- methyl-terminated amorphous SiO₂ with residual OH (2.8 Si-CH₃ and 1.4 OH per nm²), a model of SiOCH, bis(ethylcyclopentadienyl)ruthenium adsorbed on a full inhibitor layer of pivalic acid (bound by tBuCOOH + OH* → C5H9O2* + H2O; 0.7 per nm²), surface cell area 1.45 nm²: r2SCAN+rVV10 (remark: one patch of a glass that a learned potential made; the slab may have a lower form) shortest H–O distance between the molecule and the surface (H in the molecule, O in the surface) 2.49 Å, Δz of the precursor's Ru from the undisturbed layer's top heavy atom, positive above it 0.3 Å, net Bader charge of the adsorbed molecule 0.01 e
- amorphous InGaZnO4 of low density (4.75 g/cm³), Zn atom (bonded to 3 O; 3.52 Å from the defect) at interstitial H (charge +1; as a hydroxyl; nearest metals Zn at 2.5 Å, In at 2.6 Å, Zn at 2.6 Å, In at 2.8 Å and In at 3.0 Å): DFT (r2SCAN) (remark: not checked against measurements; a learned potential made the glass; without the cell's charged background, about 0.2 eV higher per unit of positive charge; with the core hole its sign may differ) initial-state ΔBE(Zn 1s) vs. the Zn mean in the defect-free film 0.95 eV, initial-state Zn 1s core-level shift (CLS) from the same atom's binding energy in the pristine structure 0.14 eV